Crystal; System; Method; Remark; Result
amorphous HfO2 with 6.7 OH per nm²; "reaction O-H* + Hf(NMe2)4 → O-Hf(NMe2)3* + HNMe2 (Hf(NMe2)4 = tetrakis(dimethylamido)hafnium) at a full inhibitor layer of benzotriazole (bound by benzotriazole + OH* → C6H4N3* + H2O; 4.2 per nm²), less one molecule per cell,, 1.19 nm² cell"; optB88-vdW//r2SCAN+rVV10; "not checked against measurements; a surface atom is drawn up, over an unknown barrier; one patch of a glass that a learned potential made"; "reaction energy from the separated reactants to the adsorbed products 0.22 eV; overall reaction energy, separated reactants to separated products -0.37 eV"
bare Ru(0001) slab; "reaction C4H10N* + H2 → BuNH2 + H* at a full inhibitor layer of butylamine (bound by BuNH2 → C4H10N* + ½ H2; 2.5 per nm²), surface cell area 1.57 nm², p = 10 Pa"; transition-state theory on r2SCAN+rVV10; "this method missed its lab check on layers' densities and losses; a lower path may exist; the loss may only thin the layer"; "common logarithm of the net per-site reaction rate in s⁻¹ at 150 °C, competition from other reactions ignored 0.0; common logarithm of the net per-site reaction rate in s⁻¹ at 250 °C, competition from other reactions ignored 1.3; common logarithm of the net per-site reaction rate in s⁻¹ at 350 °C, competition from other reactions ignored 1.7; common logarithm of the net per-site reaction rate in s⁻¹ at 450 °C, competition from other reactions ignored 2.0"
TiN(111) capped by 1 ML O in the next-layer N positions, with one in three O bearing H; reaction Mo(PhEt)2 → Mo(PhEt)* + PhEt (Mo(PhEt)2 = bis(ethylbenzene)molybdenum), surface cell area 1.62 nm², p = 10 Pa; transition-state theory on r2SCAN+rVV10; "this method missed its lab check on sticking probabilities; from a constrained structure, not a true saddle; its electronic state is in doubt; with estimated vibrations"; "common logarithm of the net per-site reaction rate in s⁻¹ at 150 °C, competition from other reactions ignored -21.7; common logarithm of the net per-site reaction rate in s⁻¹ at 250 °C, competition from other reactions ignored -17.5; common logarithm of the net per-site reaction rate in s⁻¹ at 350 °C, competition from other reactions ignored -14.8; common logarithm of the net per-site reaction rate in s⁻¹ at 450 °C, competition from other reactions ignored -12.9"
bare W(110); "reaction MoCl5 → MoCl5* (between the inhibitors) at a full inhibitor layer of butanethiol (bound by BuSH → C4H9S* + ½ H2; 6.1 per nm²), less one molecule per cell,, 1.48 nm² cell, gas at 10 Pa"; transition-state theory on r2SCAN+rVV10; "not checked against measurements; from a constrained structure, not a true saddle; the adsorbed precursor is ionized, so this holds only at about one per cell; the inhibitors move aside, over an unknown barrier; the reference layer relaxed to a lower form; the top may be a constrained point on the way into the layer; with estimated vibrations"; "Arrhenius activation energy referenced to the adsorbed state at 400 °C 0.62 eV; log10 of the forward prefactor in s⁻¹ at 400 °C, with the adsorbed state as the initial state 12.2; base-10 logarithm of the unimolecular rate constant from the adsorbed state in s⁻¹ at 400 °C 7.5"
dehydrated a-SiO2 (1.4 free OH nm⁻², strained and exposed Si); "reaction Ru(EtCp)2 → RuC14H17* + H* (Ru(EtCp)2 = bis(ethylcyclopentadienyl)ruthenium) at a full inhibitor layer of aniline (bound by aniline → C6H6N* + H*; 1.4 per nm²), less one molecule per cell,, lateral cell area: 1.45 nm²"; rev-vdW-DF2//r2SCAN+rVV10; "not checked against measurements; one patch of a glass that a learned potential made; the slab has a lower form"; reaction energy from the separated reactants to the adsorbed products -1.95 eV